DFT results

formula & space group & case & functional & remark & result \\
\hline
In-Ga-O in the amorphous phase (In:Ga at. ratio 1:5) & - & O atom (bonded to 1 In and 2 Ga at 1.86 to 2.08 Å), defect-free, quenched sample 6 & r2SCAN with semicore states & such values missed their lab check; a learned potential made the glass & ¹⁷O QCC (C_Q) 5.11 MHz \\
Ga-Zn-O in the amorphous phase (Ga:Zn at. ratio 2:1) & - & Ga atom (bonded to 4 O; 3.67 Å from the defect) at an O vacancy (charge 0; the missing O was bonded to 2 Ga and 1 Zn; nearest metals Ga at 1.5 Å, Ga at 1.7 Å, Zn at 2.6 Å, Zn at 3.2 Å and Ga at 3.6 Å) & r²SCAN & such values missed their lab check; a learned potential made the glass & C_Q(⁷¹Ga) 11.5 MHz; η (EFG) 0.36 \\
β-Si3N4(0001) with 6.0 NH2 and 6.0 NH per nm² & - & gain peak (mostly the N-H stretch of hydrogen-bonded NH2 bonded to Hf and Si) in the infrared difference spectrum (after less before, reacting groups only, field normal to the surface, 20 cm-1 line width) of the step N-HfCl2(NH2)* + NH3 → N-HfCl(NH2)2* + HCl (earlier: HfCl4 binds at N-H and loses Cl as HCl, then NH3 replaces the grafted group's Cl with NH2, releasing HCl), 1.5 nm² cell & r2SCAN+rVV10 & such values missed their lab check in r2SCAN+rVV10; the product may have lower forms & harmonic frequency 3171 cm^-1 \\
Zr(NMe2)4 adsorbed on GaN(0001), with OH on three in four of the top Ga atoms and H2O on the rest & - & coverage 0.95 per nm², intact & RPBE-D3//r2SCAN+rVV10 & not checked against measurements; the slab has an unscreened polarization field; the surface is metastable, as it has a lower form; at best metastable, as a reacted form is lower in r2SCAN+rVV10 & ΔE$_{ads}$ (negative means binding) -1.02 eV \\
amorphous InGaZnO4 & - & In atom (bonded to 6 O; 2.93 Å from the defect) at an O vacancy with one H 2.3 Å away (charge -1; as H on metal; the missing O was bonded to 1 In and 2 Ga; the metals nearest to the vacant site are Ga at 1.5 Å, Zn at 1.6 Å, Zn at 2.3 Å, Ga at 2.5 Å and Ga at 3.0 Å) & LAK on r2SCAN geometries & such values missed their lab check, which had only other elements; a learned potential made the glass; metals trap two of the electrons, and in HSE06 such forms are almost never as stable as charge +1; the sign means little, as η is near 1 & ¹¹⁵In nuclear quadrupole coupling constant (C_Q) 148 MHz \\
NH-terminated TiN(111) (1 ML of NH on the sites of the next N layer) & - & Cl atom (in Cl3Si; bonded to Si; accepting 2 H bonds from N; one of 3 alike) of the adsorbed product of the step N-H* + SiCl4 → N-SiCl3* + HCl, coverage 1.08 per nm² & r2SCAN on r2SCAN+rVV10 geometries & an idealized termination; the product may have lower forms & ground-state q$_{Bader}$(Cl) -0.75 e; Bader charge of Cl with the core hole (hole charge included) -0.09 e; adsorbate's uptake of Bader electrons in response to core ionisation (overstates the charge transfer) 0.52 \\
H2 adsorbed on Al/Ir-terminated IrAl(110) precovered with 11.7 H per nm² & - & 1.02 nm² cell & rev-vdW-DF2 & - & net adsorbate charge (Bader partitioning of the electron density) -0.01 e; Δφ on adsorption -0.02 eV; harmonic ν$_{max}$ of the adsorbate 4279 cm^-1 \\
surface reaction between NiCl$_{2}$* and BH$_{2}$* giving NiCl* and BH$_{2}$Cl* on nickel (111) & - & - & harmonic transition-state theory on RPBE//rev-vdW-DF2 & only an estimate, as no saddle converged & log10 of the forward reaction rate per site in s⁻¹ at unit coverages and 200 °C 7.3; log10 of the forward reaction rate per site in s⁻¹ at unit coverages and 300 °C 8.1; log10 of the forward reaction rate per site in s⁻¹ at unit coverages and 400 °C 8.7; log10 of the reverse rate constant in s⁻¹ at 300 °C, per site at unit coverages 12.1 \\
cubic CoSi$_{2}$ & Fm$\bar{3}$m, cubic & Ir impurity, rich limits set by the pure elements or spontaneous vacancies, ignoring other compounds & r²SCAN & not checked against measurements & activation energy for interstitial diffusion at equilibrium under Co-rich conditions, referenced to the most stable site 3.04 eV; activation energy for interstitial diffusion at equilibrium under Si-rich conditions, referenced to the most stable site 3.65 eV \\
the gas-phase dissociative ionization e⁻ + AsMe2(OSiMe3) → AsMe(OSiMe3) + CH3⁺ + 2 e⁻ & - & - & r2SCAN-D4//ωB97X-D3(BJ) & not checked against measurements & thermochemical threshold at 0 K 12.64 eV \\
monoclinic HfO$_{2}$ & - & S-on-O substitution paired with a Sc-on-Hf substitution ($\mathrm{S_{O}}$–$\mathrm{Sc_{Hf}}$), in its lowest form at each charge & HSE06 & its two charges lie on unlike sites or axes; not checked against measurements & transition level (+1/+3) above E$_{v}$ 1.72 eV; ∂(ε(+3/+1) − E$_{VBM}$)/∂P -2 meV/GPa; linear pressure coefficient of E$_{CBM}$ − ε(+3/+1) 3 meV/GPa \\
Si-O bond scission of the OSG cluster model Si(CH$_{3}$)$_{2}$(OH)-OSi(OH)$_{3}$ by aqueous HO$_{2}$⁻ (the HO$_{2}$⁻ O-O bond preserved) & - & 3 further explicit waters, etchant at 1 mol/L, associative path & PBE0-D3(BJ)/SMD//B3LYP-D4 & this method missed its lab check & G(reactant complex) − G(separated reactants) at 25 °C -23.8 kJ mol⁻¹; ΔG at 25 °C from the separated reactants to the first transition state (Si–O bond formation with hydrogen transfer) 43.1 kJ mol⁻¹; ΔG of the adduct intermediate with respect to the separate reactants at 25 °C 30.1 kJ mol⁻¹; free energy of the second transition state (Si–O bond breaking) relative to the isolated reactants at 25 °C 49.5 kJ mol⁻¹; ΔG of the product complex vs. separated reactants (25 °C) -4.2 kJ mol⁻¹ \\
In-Ga-Zn oxide (amorphous, 1:3:6 metal atomic ratio) & - & Zn atom (bonded to 4 O at 1.93 to 2.12 Å), defect-free, quenched sample 8 & r2SCAN with semicore states & such values missed their lab check; a learned potential made the glass & ⁶⁷Zn C_Q 20.6 MHz \\
Si dangling bond (backed by two Si and one Ge) with added H near the interface of SiO2 on Si0.5Ge0.5(001) strained to Si & - & 0.8 Å into the Si0.5Ge0.5 from interface 2 & r²SCAN & one site in one model; a lower structure may be missing; the same calculation in HSE06 missed its lab check & detachment energy of hydrogen as a free atom, with the charge state staying at 0 3.40 eV; binding energy with respect to free atomic hydrogen (positive if favorable) for a Fermi level at the Si$_{0.5}$Ge$_{0.5}$ valence band edge 3.40 eV; H removal energy referenced to the free atom at E$_{F}$ = (E$_{c}$ + E$_{v}$)/2 of Si$_{0.5}$Ge$_{0.5}$ (positive if bound) 3.39 eV; BE w.r.t. free H atom (positive = bound, E$_{F}$ at Si$_{0.5}$Ge$_{0.5}$ CB edge) 3.18 eV \\
hydroxylated monoclinic ZrO$_{2}$(001), with 7.5 bridging OH per nm², after replacing 1.9 OH per nm² by Br & - & 1.07 nm² cell & rev-vdW-DF2//r2SCAN+rVV10 & - & ΔE$_{vac}$ vs. the unmodified surface (referenced to the potential deep in the slab) 0.57 eV \\
Ba-doped SrTiO$_{3}$ perovskite (4 Ba replacing Sr per 8 f.u.) & - & one quasi-random cell, (111) film at 0% biaxial strain, space group Cc, pseudocubic axes a ≤ b ≤ c & PBEsol on r2SCAN+rVV10 geometries & not checked against measurements; for one orientation of the dopants & a-axis Born effective charge averaged over the Ti atoms 6.73 e; mean Ti BEC along b 6.65 e; average c-axis Born charge of titanium 6.65 e; a-axis Born effective charge averaged over the O atoms -3.13 e; mean O BEC along b -3.11 e; average c-axis Born charge of oxygen -3.11 e \\
elementary step N$_{2}$O* → NO* + N* on O-covered Ru(0001) with 9.8 preadsorbed O atoms per nm² & - & 1.02 nm² cell & harmonic transition-state theory on RPBE//rev-vdW-DF2 & the barrier may be too high, as the path starts above the reactants' lowest state & 200 °C forward rate constant, log10(k/s⁻¹) 0.6; 300 °C forward rate constant, log10(k/s⁻¹) 2.6; 400 °C forward rate constant, log10(k/s⁻¹) 4.0; log10 of the reverse rate constant in s⁻¹ at 300 °C, per site at unit coverages -2.4; log10 of the reactive sticking coefficient at 300 °C, neglecting site blocking by the layer -12.6 \\
amorphous In-Zn oxide (In:Zn = 2:1) & - & O atom (bonded to 2 In and 2 Zn; 2.73 Å from the defect) at an O vacancy holding one H (charge +1; as H on metal; the missing O was bonded to 2 In and 1 Zn; nearest metals Zn at 1.8 Å, In at 2.1 Å, In at 2.6 Å, In at 3.7 Å and Zn at 3.8 Å) & r²SCAN & not checked against measurements; a learned potential made the glass; includes a lasting rearrangement of the glass; without the cell's charged background, about 0.2 eV higher per unit of positive charge; with the core hole its sign may differ & initial-state O 1s core-level shift (CLS) from the mean O binding energy in the defect-free film -0.13 eV; defect-induced initial-state shift in the O 1s binding energy of the same atom 0.07 eV \\
bare Al(111) & - & Si atom (in Cl2HSi; bonded to H and 2 Cl, and to Al of the surface) of reacted SiHCl3 (split into Cl2HSi (on Al) and Cl (on Al)), coverage 0.91 per nm² & PBEsol ΔSCF on r2SCAN+rVV10 geometries & its lab check passed, but had no case like this; other products may be lower & Si 2p3/2 core-level binding energy relative to E$_{F}$ (calibrated against one experimental peak) 101.06 eV \\
diffusion of the pair of substitutional P and a vacancy on Rh sites along the Σ5 (310)[001] symmetric tilt grain boundary in CsCl-type RhAl & - & - & GGA-PBEsol & not checked against measurements; a path might leave an antisite behind & migration barrier E$_{m}$, [1$\bar{3}$0] direction 4.17 eV; excess migration barrier over bulk for the easiest direction -1.55 eV; migration barrier in the easiest direction minus the bulk's, plus the segregation energy -4.15 eV \\
strained Si$_{0.25}$Ge$_{0.75}$(001)-(2×1):H, lattice-matched in plane to Si (−3.0%), with the reaction site excluded from the H coverage & - & reaction Cl* + H* → HCl(g) (recombinative desorption) at neighbouring atoms of two dimers in one row (Si-Cl and Si-H), 2.36 nm² cell & rev-vdW-DF2//r2SCAN+rVV10 & not checked against measurements; one random arrangement of the alloy & overall reaction energy, products separated 3.13 eV \\
WSi2 & I4/mmm & free-standing 2.95 nm thick (110) film, 13 atomic layers, 300 K, current along [1-1-1] & RPBE on rescaled r2SCAN geometries & not checked against measurements & Sharvin conductance per unit width 9.63 G₀/nm; specific ballistic conductance G$_{b}$/A 0.250 ×10¹⁵ S/m²; ballistic conductance per unit area normalised by its bulk value 1.57; σ/σ$_{bulk}$ (same constant τ) 0.844 \\
AlAs & F-43m & in hydrostatic tension & HSE06 on r2SCAN geometries & on a coarse k-mesh that may miss the band edges & band-gap energy at the highest point of the r2SCAN stress–strain curve 0.00 eV \\
nitrogen on the oxygen site with added hydrogen near the interface of a-Al$_{2}$O$_{3}$ on a-InGaZnO$_{4}$ & - & 0.2 Å into the amorphous InGaZnO4 from interface 1 & TASK & one site in one model; a metastable level in HSE06; the glass itself may hold the carrier; the passivant doesn't stay bonded at the defect; includes a wider rearrangement of the stack; its depth differs with its charge; the same calculation in HSE06 missed its lab check & +4/+3 CTL referenced to the VBM of amorphous InGaZnO$_{4}$ 1.66 eV \\
a regular As-As bond near the interface of Al2O3 on As-terminated GaAs(001) & - & 1.0 Å into the GaAs from interface 1, the upper As-terminated (001) face of GaAs against Al2O3, total charge 0, reaction: As-As + NH3 → As-NH2 + H-As & RPBE & one path at one site in one model; not checked against measurements & forward energy barrier 1.73 eV \\
chlorinated (0001) surface of α-Al$_{2}$O$_{3}$ carrying 5.1 terminal (singly bonded) Cl and 5.1 bridging OH per nm² & - & C atom (in C2H5Zn; bonded to 3 H and C) of the adsorbed product of the step O-H* + ZnEt2 → O-ZnEt* + C2H6, coverage 0.73 per nm² & r2SCAN ΔSCF on r2SCAN+rVV10 geometries & its lab check passed, but had no case like this; the product may have lower forms & C 1s core ionization energy (relative to the vacuum level of the surface with no adsorbate, calibrated using one experimental peak) 289.94 eV \\
Ir & Fm-3m & Cu-N pair (Cu on Ir's site and interstitial N), 108-site supercell, 1.83 Å apart, sharing no host neighbours, N beside 3 Ir & r²SCAN & - & shortest N-Ir interatomic distance 1.90 Å \\
In-Ga-O in the amorphous phase (In:Ga at. ratio 1:1) & - & O atom (bonded to 1 In and 2 Ga; 3.95 Å from the defect) at interstitial H (charge -1; as a hydroxyl; nearest metals In at 2.4 Å, Ga at 2.4 Å, Ga at 2.5 Å, Ga at 2.8 Å and Ga at 3.1 Å) & r²SCAN & not checked against measurements; a learned potential made the glass; it may ionize in a larger cell; metals trap two of the electrons, and in HSE06 such forms are almost never as stable as charge +1; without the cell's charged background, about 0.2 eV higher per unit of positive charge; with the core hole its sign may differ & initial-state O 1s core-level shift (CLS) from the mean O binding energy in the defect-free film 0.49 eV; defect-induced initial-state shift in the O 1s binding energy of the same atom -0.16 eV \\
amorphous In-Ga oxide (In:Ga = 1:2) & - & Ga atom (bonded to 5 O; 3.53 Å from the defect) at an O vacancy holding one H (charge -1; as H on metal; the missing O was bonded to 2 In and 1 Ga; nearest metals In at 1.9 Å, In at 1.9 Å, Ga at 1.9 Å, In at 3.3 Å and Ga at 3.5 Å) & LAK on r2SCAN geometries & such values missed their lab check; a learned potential made the glass; metals trap two of the electrons, and in HSE06 such forms are almost never as stable as charge +1; the sign means little, as η is near 1 & C_Q(⁷¹Ga) -13.0 MHz \\
antipolar orthorhombic Pbca Hf$_{0.75}$Zr$_{0.25}$O$_{2}$ with a gallium cation fraction of 12.5% and a compensating oxygen-vacancy concentration of 3.12% of O sites & - & stress-free, one quasi-random Hf21Zr7Ga4O62 cell & r2SCAN+rVV10 & not checked against measurements & ΔE relative to the polar Pca2_1 phase 13.7 meV per formula unit \\
In-Ga-Zn oxide (amorphous, 1:3:2 metal atomic ratio) & - & O atom (bonded to 1 In, 1 Ga and 1 Zn; 2.22 Å from the defect) at interstitial H (charge -1; as a hydroxyl; nearest metals Ga at 2.4 Å, Ga at 2.7 Å, Ga at 2.7 Å, Zn at 2.7 Å and Zn at 2.7 Å) & r²SCAN & such values missed their lab check; a learned potential made the glass; metals trap two of the electrons, and in HSE06 such forms are almost never as stable as charge +1; includes a lasting rearrangement of the glass; the sign means little, as η is near 1 & ¹⁷O QCC (C_Q) -3.53 MHz; η (EFG) 0.95 \\
one Nb atom on free-standing monolayer 1T-PtS2 with two S vacancies, one in each face and as close as they can be & - & at its deepest site & r2SCAN+rVV10 & at its deepest site the atom has taken the place of one Pt, which it pushed off; a lower state that displaces an atom of the sheet isn't counted & atom–sheet distance, measured from the sheet's mid-plane 0.19 Å; net Bader charge of Nb 1.85 e; local magnetic moment on the Nb atom from Hirshfeld partitioning 0.05 μB; total magnetic moment 1 μB; nearest-neighbor Nb–Pt distance 2.40 Å; nearest-neighbor Nb–S distance 2.42 Å \\